Computed values

compound  system  functional  remark  tr(ε∞)/3
lanthanum- and yttrium-doped Pca2_1 ZrO₂ with the two dopants on 6.25% and 6.25% of the cation sites respectively and 3.12% of the O sites vacant for charge compensation  stress-free, one quasi-random Zr28La2Y2O62 cell  r2SCAN meta-GGA  not checked against measurements; the polar phase is strongly distorted  4.88